DFT results

We ran r²SCAN on tetragonal InAuCu2S4 [I-42m, tetragonal] and found that its square root of the per-axis mean-square displacement (MSD) of Cu at 298 K is 0.128 Å, its square root of the per-axis mean-square displacement (MSD) of Au at 298 K is 0.191 Å, its square root of the per-axis mean-square displacement (MSD) of In at 298 K is 0.120 Å and its square root of the per-axis mean-square displacement (MSD) of S at 298 K is 0.118 Å.